With r2SCAN, we obtain for SrYLuH8 (Pmmm) (1 + 1 superlattice) a mean distance from Lu to its 8 nearest neighbours of 2.167 Å.